Formula & Symmetry & Theory & Remark & Enthalpy of formation [eV atom⁻¹] \\
\hline
Cr₂MoNb₂Ta & No. 65 & MACE-MPA-0 (machine-learned potential) & - & 0.07 \\
In₂SbSe & No. 123 & PBEsol & - & -0.26 \\
Ta2Co & I4/mcm & vdW-DF-C09 & doubtful: it includes the strain energy of another functional's geometry & -0.27 \\
Cl₆HfLi₂ & No. 148 & r²SCAN+rVV10 & - & -2.18 \\
MgSrZn₅ & No. 119 & OFR2 & doubtful: it includes the strain energy of another functional's geometry & -0.16 \\
CPb₅SiSn & No. 82 & HSE06 & - & 0.68 \\
Al₃Ga₂P₂Sb₃ & No. 160 & PET-MAD-S 1.6 (machine-learned potential) & - & -0.34 \\
K₂NiO₂S₂Sr₂ & No. 139 & HSE06 & - & -1.61 \\